Simulation summary

compound & system & method & remark & Bader net atomic charge of the reacting Ir at the saddle point [e] & Bader net atomic charge of the reacting C at the saddle point [e] & Bader net atomic charge of the reacting H at the saddle point [e] \\
\hline
bare Ir(111) slab & reaction Hf(NMe2)4 → C8H23HfN4* + H* (by C-H scission; Hf(NMe2)4 = tetrakis(dimethylamido)hafnium), in-plane cell area 1.02 nm² & r2SCAN+rVV10 & crowded by its periodic images & 0.01 & 0.26 & 0.04 \\